Calculated properties

crystal, system, theory, remark, unit cell parameter a [Å], cell length b [Å], lattice parameter c [Å], formula unit volume V_fu [Å^3], maximum deviation of the cell angles from 90° [degrees]
"(Sc, W) co-doped rutile TiO2 with 2 Sc and 1 W on Ti sites in 8 formula units", "lowest-energy atomic arrangement found, Imm2 after optimization at zero stress, referred to ideal rutile axes a ≤ b", LDA, not checked against measurements, 4.609, 4.609, 2.993, 31.79, 0.9